Simulation summary

[r2SCAN] U2Al (11-1) [C2/m]: work function φ = 3.60 eV
[r2SCAN] ScMo2Al4 (112) [I4/mmm]: work function φ = 4.27 eV
[r2SCAN+rVV10] Heusler Ru2NbAl (110): work function φ = 4.57 eV
[r2SCAN] Y3Tl [P63/mmc], (20-21) surface: work function φ = 3.28 eV
[r2SCAN] Ti3Nb2Ga3 (10-12) [P6_3/mcm]: work function φ = 4.31 eV
[r2SCAN] La2TlN (150) [Cmcm]: work function φ = 2.74 eV
[r2SCAN] HfCu2 [P6/mmm], (11-20) surface: work function φ = 4.34 eV
[r2SCAN+rVV10] Si3Te4 (0001) [R-3m]: work function φ = 4.59 eV
[PBEsol] Hf5Ge3 (11-22) [P6_3/mcm]: work function φ = 3.90 eV
[r2SCAN] MgNiIr (103) [Imma]: work function φ = 4.38 eV
[r2SCAN] Ta4VGe3 [I4/mcm], (411) surface: work function φ = 4.14 eV
[r2SCAN] TaCuAl2 (111) [P4/mmm]: work function φ = 4.64 eV
[r2SCAN] NiGeSb (100) [P2_1/c], no spin: work function φ = 4.72 eV
[r2SCAN] Ir2TaGa (001) [P4/mmm]: work function φ = 4.60 eV
[r2SCAN] α-MoB2 (10-11) [P6/mmm]: work function φ = 4.94 eV
[r2SCAN] Zr5Pb3Te (11-22) [P6_3/mcm]: work function φ = 4.06 eV
[r2SCAN] L12 ScGa3 (211): work function φ = 3.99 eV
[r2SCAN] Mg2Al7 (310) [C2/m]: work function φ = 3.91 eV
[PBEsol] Mo3N2 (01-12) [R-3m]: work function φ = 4.45 eV
[r2SCAN] Hf4Al3 [P6/mmm], (11-20) surface: work function φ = 4.35 eV
[r2SCAN] D023 MnPd3 (116): work function φ = 4.65 eV
[r2SCAN] BaCuZn2 (112) [Cmcm]: work function φ = 2.81 eV
[r2SCAN] Ni3Sn (11-20) [P6_3/mmc], no spin: work function φ = 4.27 eV
[r2SCAN] Ca3ZnO (211) [Pm-3m]: work function φ = 2.79 eV